Simulation summary

Compound; Space group; Case; Functional; Remark; Result
Si₃GeS₆Se₂; P1; -; r²SCAN; doubtful: it includes the strain energy of another functional's geometry; formation energy -0.61 eV/atom
Pb2Zn2S3Se; R-3m; -; HSE06; -; cell volume per atom 21.7 Å³/atom
intermetallic Mg₆Rh₂Pd; P3̄m1; -; LDA; doubtful: it includes the strain energy of another functional's geometry; formation energy -0.41 eV/atom
TlHfS₂Cl; P2₁/m; +3% [010] uniaxial strain, lateral dimensions fixed; PET-OMAD-S (machine-learned potential); -; "ΔE vs. the undeformed cell 5.833 meV/atom; tension-positive uniaxial stress 2.382 GPa"
Hg₅Sn₃Se₈ (mercury tin selenide); R3̄m; -; r²SCAN; -; cell volume per atom 24.6 Å³/atom
In4Ga3N3As4; R3m; -; PBEsol; -; formation energy 0.02 eV/atom
Cd₃Be₂S₄Se; R3m; -; SG4; -; calculated lowest direct band-gap energy E_dir 0.732 eV
GeSbTe3; P21/m; at 2 GPa; r2SCAN+rVV10; without LO-TO splitting; highest Γ-point phonon frequency 193 cm⁻¹